Calculated properties

Q: What does vdW-DF3-opt1 give for B$_{3}$P$_{2}$N (Cmcm)?
A: The incompressibility is 89 GPa.

Task: estimate the PET-OMAD-S (machine-learned potential) result for InAl$_{5}$As$_{4}$Sb$_{2}$ (P3m1).
Answer: incompressibility 58 GPa

Q: What does DFT-r2SCAN give for ZrPd$_{2}$In (Fm$\bar{3}$m)?
A: The incompressibility is 152 GPa.

Q: What does PET-OMAD-S (machine-learned potential) give for Mo$_{2}$IrNi (P4/mmm)?
A: The incompressibility is 271 GPa.